First-principles data

formula; symmetry; system; method; unit-cell parameter a [Å]; b lattice parameter [Å]; c-axis lattice parameter [Å]; mass density [g/cc]; mean NN distance [Å]; shortest center-to-vertex distance in the Se coordination polyhedron [Å]
CdZnSSe; Pmm2; uniaxial strain ε = +0.8% along [001]; PBE; 4.062; 4.110; 5.932; 4.843; 2.464; 2.488